First-principles data

DFT (r2SCAN) predicts that Cu2FeSnSe4 (space group I-42m) (at 300 K) has a lattice thermal conductivity κ<sub>L</sub> of 6.5 W m-1 K-1, a κ<sub>lat</sub> without phonon-isotope scattering of 6.6 W m-1 K-1, a lattice contribution to the thermal conductivity with 100 nm grains of 2.8 W m-1 K-1, a phonon thermal diffusivity of 3.8 mm²/s, a heat capacity at constant volume (C<sub>v</sub>) of 1.72 MJ/(m³ K) and an anharmonic linewidth/frequency (heat-capacity-weighted, %) of 2.2.